## trigonal ordered SnSSe$_{0.75}$Te$_{0.25}$ (space group P3m1), neutral selenium vacancy (site 2 of 3), supercell of 36 atoms
PBE+D3(BJ) results
DOS within ~0.4 eV of E$_F$: 0.175 states/eV per atom

## tetragonal PbSi$_4$Ge$_5$ (space group I$\bar{4}$m2)
GGA-PBE results
DOS within ~0.4 eV of E$_F$: 0.104 states/eV per atom

## TiAl3C3 (space group P63/mmc), As substituting for C (3-fold site), 1 in 18
GGA-PBE results
DOS within ~0.4 eV of E$_F$: 0.242 states/eV per atom

## cubic CsTiF$_3$ (space group Pm$\bar{3}$m), neutral titanium vacancy, supercell of 40 atoms
GGA-PBEsol results
remark: doubtful
DOS within ~0.4 eV of E$_F$: 0.609 states/eV per atom
spin polarisation in the vicinity of the Fermi level: 65.12 %